ωB97M-V//ωB97X-D3(BJ) run on gaseous SiBr3I, name: tribromoiodosilane finished: I 5p share of the orbital emptied by vertical ionization = 83 %, Br 4p share of the orbital emptied by vertical ionization = 16 %, root-mean-square radius of the orbital emptied by vertical ionization = 2.0 Å